Simulation summary

Within SevenNet-l3i5 (machine-learned potential), CoSi2 (I4/mmm, #139) (under 4 GPa) is found to have a ΔH relative to P-3m1 of -108.5 meV atom⁻¹.